Simulation summary

PBEsol ΔSCF on r2SCAN+rVV10 geometries gives a surface Hf atom (bonded to 4 F and 4 O; 2.2 Å below the adsorbate-free surface's top heavy atom) beside intact adsorbed AsH3 on monoclinic HfO₂ (-111) surface after fluorination (18.3 × 10¹⁴ F atoms/cm²) (surface coverage 0.76 nm⁻²) (remark: its lab check passed, but had no case like this; the surface is metastable, as it has a lower form; its calibration, in a metal, may not carry over; a bond of the surface opens; less sure for a transition metal in a compound) a core-level Hf 4f7/2 binding energy (from the vacuum level of the adsorbate-free surface, calibrated to one measured line) of 24.23 eV.